Calculated properties

Within DFT (LDA), tetragonal Hf3SnO8 in I-42m is found to have a CBM effective mass of 0.71 m₀.
Within DFT-PBEsol, orthorhombic TiTaC2 in Pmmn (+1.5% shear strain between [001] and [100]) is found to have a theoretical band gap Eg of 0.00 eV.
Within PBE+rVV10L, trigonal TaNbSSe3 in P3m1 (remark: doubtful) is found to have a DOS near EF (about ±0.4 eV) of 0.675 states/eV per atom.
Experiment gives SnSe2 (trigonal, P-3m1) a density of 6.01 g/cm³. SnSe2 in Fd-3m was studied in DFT-PBE, where its density equals 5.434 g cm⁻³, its average nearest-neighbour interatomic distance equals 2.752 Å, its cell length a equals 11.06 Å and its mean bond length between the Se site and its 3 nearest neighbours equals 2.752 Å.
Within DFT-PBEsol, Co3Pd in P-3m1 (-3% uniaxial strain along [0001]) is found to have a strain averaged over the two transverse directions of 0.854 %.
Within DFT-PBE, Ta3VSe10 in Pm (at 5 GPa) is found to have a DOS near EF (about ±0.4 eV) of 0.443 states/eV per atom.
Within rev-vdW-DF2, monoclinic SnPtSe4 in P2/m (+1% biaxial strain in the (100) plane) is found to have a theoretical band gap Eg of 0.00 eV.
orthorhombic Zr2TaCo2Si3 in Cmc21 (-1.6% biaxial strain in the (001) plane) was studied in PET-OMat-S (machine-learned potential), where its V/N equals 14.6 Å³/atom.
rhombohedral Cd3Hg2S3Se2 in R3m (-1% biaxial strain in the (0001) plane) was studied in PET-MAD-S 1.6+D3(BJ) (machine-learned potential), where its E_strained − E_unstrained equals 1.335 meV atom⁻¹ and its average in-plane stress (σxx + σyy)/2 (tensile > 0) equals -0.823 GPa.
Pd2Ni2GeSi3 in Pm (-0.75% biaxial strain in the (001) plane) was studied in MACE-MPA-0 (machine-learned potential), where its V/N equals 13.7 Å³/atom.
Within DFT-r2SCAN, monoclinic SbNb2AsO10 in Pm is found to have a V/N of 13.0 Å³/atom.
Within DFT-PBEsol, tetragonal PbTiO2S in P4/mmm (at 5 GPa) is found to have a cell length a of 3.892 Å, a lattice parameter c of 4.801 Å, a density of 7.286 g cm⁻³, an average nearest-neighbour interatomic distance of 2.198 Å, a minimum distance from S to its nearest neighbors of 2.401 Å and a maximum first-shell S–neighbour separation r_max of 2.401 Å.
PdPb2 in I4/mcm (+3% uniaxial strain along [001], other dimensions held) was studied in DFT-PBEsol, where its DOS near EF (about ±0.2 eV) equals 0.537 states/eV per atom.
Y6InAlN8 in C2/m (+1.5% uniaxial strain along [100]) was studied in PET-OMAD-S (machine-learned potential), where its E_strained − E_unstrained equals 2.567 meV atom⁻¹ and its longitudinal stress in uniaxial tension (+) or compression (−) equals 4.143 GPa.
orthorhombic ScInN2 in Amm2 was studied in DFT-r2SCAN, where its V/N equals 12.1 Å³/atom.
Within DFT (LDA), monoclinic Ta3VO10 in Pm (at 5 GPa) is found to have a theoretical Eg^dir of 1.592 eV.